First-principles data

* hexagonal MoTiSe2S2 [#187]: rev-vdW-DF2 (remark: doubtful: it includes the strain energy of another functional's geometry) formation energy -0.98 eV per atom
* orthorhombic SnCa3Se4 [#47]: PBEsol formation energy -1.63 eV per atom
* CsCl-type LiAg: PBE+D3(BJ) formation energy -0.24 eV per atom
* rhombohedral ordered PbZr0.5Ti0.5O3 [#160]: BLYP formation energy -2.64 eV per atom
* monoclinic InSc5N6 [#12]: PET-MAD-S 1.6+D3(BJ) (machine-learned potential) formation energy -1.92 eV per atom
* Ti6NbN7 [R-3m]: PBE formation energy -1.61 eV per atom
* Ge2Ga2Se5 [P-3m1]: MACE-MPA-0 (machine-learned potential) (remark: doubtful: it includes the strain energy of another functional's geometry) formation energy -0.35 eV per atom
* MoZrS4, 2D slab: PBEsol formation energy -1.07 eV per atom
* CoCu2Ag [P2/m]: PBE formation energy 0.27 eV per atom
* monoclinic ordered In0.875Al0.125As0.75Sb0.25 [#6]: BLYP formation energy -0.31 eV per atom
* orthorhombic WGeSi [#26]: PBE (remark: doubtful: it includes the strain energy of another functional's geometry) formation energy -0.12 eV per atom
* orthorhombic Zr2PbSrO6 [#25]: r²SCAN (remark: doubtful: it includes the strain energy of another functional's geometry) formation energy -3.19 eV per atom
* orthorhombic Zr2PbSnO6 [#25]: r2SCAN+rVV10 formation energy -2.71 eV per atom
* Ba2AsTaS6 [R-3]: PET-OMat-S (machine-learned potential) formation energy -1.15 eV per atom
* orthorhombic PtIrW5Nb [#25]: revPBE (remark: doubtful: it includes the strain energy of another functional's geometry) formation energy -0.06 eV per atom
* monoclinic WSiC2 [#8]: PBEsol formation energy 0.32 eV per atom
* tetragonal ordered Ta0.5Nb0.5Ru [#123]: PET-OMat-S (machine-learned potential) formation energy -0.26 eV per atom
* orthorhombic Co7Cu [#35]: PET-OMat-S (machine-learned potential) formation energy 0.06 eV per atom
* Hg7S4Se3 [R3m]: r²SCAN formation energy -0.21 eV per atom
* AlGaAs2 [F-43m]: r²SCAN (remark: doubtful: it includes the strain energy of another functional's geometry) formation energy -0.54 eV per atom
* trigonal ordered Ti0.8Zr0.2Se2 [#164]: PBE+D3(BJ) formation energy -1.15 eV per atom
* cubic Ga13Cr4Si4 [#216]: PBE formation energy -0.07 eV per atom
* cubic CuMg2Ge [#216]: PBE formation energy 0.07 eV per atom
* Cd4CuGaO6 [P2/m]: PBEsol formation energy -1.06 eV per atom